Sc4Ti4V3Ir5 (space group P-43m) by PBE -> maximum atomic magnetic moment μ_max 1.98 μ_B, magnetic polarization J 0.00 T, absolute value of the spin polarization at E_F 0.0 %, energy advantage of parallel spin alignment over the best alternative arrangement -32 meV per magnetic atom
Rb3Fe3Cl13 (space group P2) by r2SCAN+rVV10 (remark: the magnetic order is undecided) -> maximum atomic magnetic moment μ_max 3.81 μ_B, magnetic polarization J 0.08 T, energy advantage of parallel spin alignment over the best alternative arrangement -1 meV per magnetic atom
Ni8P (space group I4/mmm) by PBE -> maximum atomic magnetic moment μ_max 0.39 μ_B, magnetic polarization J 0.32 T, absolute value of the spin polarization at E_F 49 %, energy advantage of parallel spin alignment over the best alternative arrangement 9 meV per magnetic atom
Cr2GeS4 (space group P2/m) by r2SCAN+rVV10 (remark: the magnetic order is undecided) -> maximum atomic magnetic moment μ_max 2.88 μ_B, magnetic polarization J 0.55 T, absolute value of the spin polarization at E_F 75 %, energy advantage of parallel spin alignment over the best alternative arrangement 3.3 meV per magnetic atom